Calculations on cubic ordered Mg0.75Zn0.25O in Pm-3m, #221 with PBEsol yield a relative total energy (R-3m phase taken as zero) of -4.60 meV per atom.
With PBEsol, we obtain for wurtzite MgO in P63mc a relative total energy (R-3m phase taken as zero) of 55.00 meV per atom.
Calculations on SiGe in P63/mmc with PBEsol (remark: doubtful: it includes the strain energy of another functional's geometry) yield a relative total energy (R-3m phase taken as zero) of 265.0 meV per atom.
Calculations on SiSn in P63mc with PBE yield a relative total energy (R-3m phase taken as zero) of -57.84 meV per atom.